Computed values

Crystal	Symmetry	Case	Functional	Sc nearest-neighbour distance at the dislocation core [angstrom]	Loewdin partial charge of the scandium atom at the dislocation core [e]	Lowest-energy site to core center distance [angstrom]	ΔV/V (Voronoi) of its most favorable site in the clean core [%]
Cu	Fm$\bar{3}$m	Sc on Cu's site at the 1/2⟨110⟩ edge dislocation, 1/2⟨110⟩(111) slip system, dislocation line along ⟨112⟩, one defect every 8.7 Å along the dislocation	DFT (PBEsol)	2.56	-0.09	4.3	5.9
Ru	P6$_{3}$/mmc	Sc on Ru's site at the prismatic ⟨a⟩ edge dislocation, Burgers vector b = 1/3⟨11-20⟩, dislocation line ∥ [0001], glide plane (1$\bar{1}$00), defect spacing along the line 8.5 Å	DFT (PBEsol)	2.67	0.36	1.6	21.2